cubic CaPtSi in No. 198, relaxed using the r2SCAN functional / DFT-r2SCAN / average carrier speed at the Fermi level: 6.24 ×10⁵ m/s
hexagonal ZrRhGa in No. 189, relaxed using the r2SCAN functional / DFT-PBEsol / average carrier speed at the Fermi level: 3.68 ×10⁵ m/s
monoclinic Nb₆C₅ in No. 12, at the r2SCAN equilibrium geometry, lattice constants ordered c < a < b / DFT-PBEsol / average carrier speed at the Fermi level: 4.49 ×10⁵ m/s
hexagonal BaCuBi in No. 194, relaxed using the r2SCAN functional / LAK (remark: without dispersion, so weakly bound layers or chains may lie too far apart; its Fermi surface is small, so slight doping could change this greatly; it has a gap, or nearly one, in some functional, so may be no metal) / average carrier speed at the Fermi level: 3.14 ×10⁵ m/s
Nb5Si3B in P63/mcm, r2SCAN structure / DFT-HSE06 / average carrier speed at the Fermi level: 4.81 ×10⁵ m/s
pyrite-type SiP2 in Pa-3, r2SCAN structure / DFT-PBEsol / average carrier speed at the Fermi level: 7.34 ×10⁵ m/s
cuprostibite (Cu₂Sb), relaxed using the r2SCAN functional / r2SCAN + SOC / average carrier speed at the Fermi level: 9.96 ×10⁵ m/s
LuNiAl2 in Cmcm, r2SCAN structure, axes a < c < b / DFT-PBEsol / average carrier speed at the Fermi level: 5.45 ×10⁵ m/s
tetragonal SrAu₃Ge in No. 129, relaxed using the r2SCAN functional / r2SCAN + SOC / average carrier speed at the Fermi level: 7.36 ×10⁵ m/s
ZrRhGe in Pnma, r2SCAN structure, axes b < a < c / DFT-HSE06 / average carrier speed at the Fermi level: 3.86 ×10⁵ m/s
La7Pt3 in P63mc, r2SCAN structure / LAK / average carrier speed at the Fermi level: 2.16 ×10⁵ m/s
rhombohedral SrNi₁₂B₆ in No. 166, relaxed using the r2SCAN functional / DFT-HSE06 / average carrier speed at the Fermi level: 3.94 ×10⁵ m/s
hexagonal Zr₅ZnSb₃ in No. 193, relaxed using the r2SCAN functional / DFT-r2SCAN / average carrier speed at the Fermi level: 3.73 ×10⁵ m/s
B20 RhSi, relaxed using the r2SCAN functional / DFT-PBEsol / average carrier speed at the Fermi level: 3.16 ×10⁵ m/s
Heusler Ni₂VGa, relaxed using the r2SCAN functional / DFT-r2SCAN (remark: the lattice has imaginary phonons at 295 K in one or more functionals) / average carrier speed at the Fermi level: 2.95 ×10⁵ m/s
B2 YAu in No. 221, relaxed using the r2SCAN functional / DFT-HSE06 / average carrier speed at the Fermi level: 8.65 ×10⁵ m/s